Simulation summary

SiO$_{2}$-covered Si(001) (model #2), regular Si-Si bond with added H and Cl (charge 0; 1.0 Å into the Si from the interface; nearest its centre are Si at 1.2 Å, O at 1.4 Å and O at 1.5 Å) in a stack
functional: PBEsol on HSE06 geometries
remark: atoms' shifts narrowly missed their lab check; one small model of the interface
defect-induced initial-state Si 2p core-level shift for one atom 4.5 Å from the defect center: -0.11 eV
defect-induced initial-state O 1s core-level shift for one atom 4.5 Å from the defect center: 0.00 eV
defect-induced initial-state O 1s core-level shift for one atom 4.7 Å from the defect center: 0.02 eV
defect-induced initial-state Si 2p core-level shift for one atom 4.7 Å from the defect center: 0.00 eV
initial-state Si 2p BE shift due to the defect for the atom with the lower of 2 distinct values 5.2 Å from its center: -0.09 eV
change in Si 2p binding energy on introducing the defect (initial-state model, single atom, higher in value of 2 kinds of site 5.2 Å from the defect centre): 0.09 eV

4H-SiC/SiO$_{2}$ heterostructure formed on the polar faces, Si on C's site (charge 0; 6.4 Å into the 4H-SiC from the interface at the Si face (0001) of 4H-SiC; nearest its centre are Si at 0.0 Å, Si at 2.2 Å and Si at 2.2 Å) in a stack
functional: PBEsol on HSE06 geometries
remark: atoms' shifts narrowly missed their lab check; one small model of the interface
defect-induced Si 2p core-level binding energy shift (initial-state approximation, mean of 4 atoms at 2.2 Å from the defect centre): -0.51 eV
defect-induced C 1s core-level binding energy shift (initial-state approximation, mean of 4 atoms at 3.1 Å from the defect centre): -0.02 eV
defect-induced C 1s core-level binding energy shift (initial-state approximation, mean of 7 atoms at 3.2 Å from the defect centre): 0.00 eV
defect-induced initial-state Si 2p core-level shift for one atom 3.2 Å from the defect center: 0.14 eV